Computed values

Q: What does DFT (PBEsol) give for hexagonal MnFeB [P6<sub>3</sub>mc]?
A: The shear modulus is 180 GPa and the Young's modulus is 452 GPa.

Q: What does r2SCAN+rVV10 give for tetragonal silver beryllium indium telluride (AgBe2InTe4) [I-4, #82]?
A: The shear modulus is 25 GPa and the Young's modulus is 64 GPa.

Q: What does DFT (r2SCAN) give for monoclinic CrTa<sub>17</sub>N<sub>9</sub> [Cm]?
A: The shear modulus is 154 GPa and the Young's modulus is 392 GPa.

Q: What does DFT (r2SCAN) give for orthorhombic Ta<sub>3</sub>W [Immm]?
A: The shear modulus is 81 GPa and the Young's modulus is 217 GPa.

Q: What does DFT (r2SCAN) give for monoclinic Be<sub>7</sub>Ni<sub>8</sub>Cr<sub>14</sub>Sn<sub>2</sub>O<sub>40</sub> [Pm]?
A: The shear modulus is 83 GPa and the Young's modulus is 218 GPa.

Q: What does DFT (PBEsol) give for hexagonal NbMn<sub>2</sub>AlC<sub>2</sub> [P6<sub>3</sub>/mmc]?
A: The shear modulus is 103 GPa and the Young's modulus is 265 GPa.

Q: What does DFT (r2SCAN) give for monoclinic IrBiSb [P2<sub>1</sub>/c]?
A: The shear modulus is 69 GPa and the Young's modulus is 172 GPa.

Q: What does DFT (r2SCAN) give for NdMn2Si2 [I4/mmm]?
A: The shear modulus is 69 GPa and the Young's modulus is 165 GPa.

Task: estimate the r2SCAN+U result for tetragonal TiTaO<sub>4</sub> [P-42<sub>1</sub>m].
Answer: shear modulus 103 GPa and Young's modulus 269 GPa

Q: What does DFT (r2SCAN) give for cubic Mn<sub>3</sub>PdC [Pm-3m]?
A: The shear modulus is 80.1 GPa and the Young's modulus is 200 GPa.

Q: What does DFT (r2SCAN) give for monoclinic La<sub>4</sub>Co<sub>5</sub>Ir [C2/m]?
A: The shear modulus is 20 GPa and the Young's modulus is 54 GPa.

Task: estimate the r2SCAN+U result for monoclinic Gd<sub>2</sub>NiMnO<sub>6</sub> [P2<sub>1</sub>/c].
Answer: shear modulus 88 GPa and Young's modulus 228 GPa